C<sub>6</sub>H<sub>10</sub>N<sub>4</sub>O<sub>4</sub> (No. 2) by r²SCAN with spin–orbit coupling → energy separation of the spin-split valence bands 0.00 meV, linear spin-splitting coefficient for holes 0.00 eV Å, SOC-induced conduction-band spin splitting 0.00 meV, conduction band spin splitting parameter α<sub>c</sub> 0.00 eV Å
C<sub>12</sub>H<sub>19</sub>Cl<sub>3</sub>N<sub>2</sub>O (No. 1) by r²SCAN with spin–orbit coupling → energy separation of the spin-split valence bands 0.00 meV, SOC-induced conduction-band spin splitting 0.00 meV
Cu<sub>2</sub>ZrSe<sub>3</sub> (No. 12) by r²SCAN with spin–orbit coupling → energy separation of the spin-split valence bands 0.00 meV, linear spin-splitting coefficient for holes 0.00 eV Å, SOC-induced conduction-band spin splitting 0.00 meV, conduction band spin splitting parameter α<sub>c</sub> 0.00 eV Å
TaRuAs (No. 216) by r²SCAN with spin–orbit coupling → energy separation of the spin-split valence bands 15 meV, linear spin-splitting coefficient for holes 0.29 eV Å, SOC-induced conduction-band spin splitting 0.00 meV, conduction band spin splitting parameter α<sub>c</sub> 0.06 eV Å